Q: What does PET-OMat-S (machine-learned potential) give for Rh7Zn (space group Fm-3m)?
A: The formation energy is -0.1 eV per atom.